DFT results

At the harmonic transition-state theory on r²SCAN+rVV10//rev-vdW-DF2 level, CH4* → CH3* + H* on Ir(100) (remark: the same calculation in rev-vdW-DF2 missed its lab check on barriers) shows a log10(k_f/s⁻¹) at 200 °C of 9.1, a log10(k_f/s⁻¹) at 300 °C of 9.4, a log10(k_f/s⁻¹) at 400 °C of 9.6, a log10 of the site-normalized backward rate constant in s⁻¹ at unit coverages, 300 °C of 6.0 and a log₁₀ of the surface reaction probability per collision from the gas phase at 300 °C of -1.4.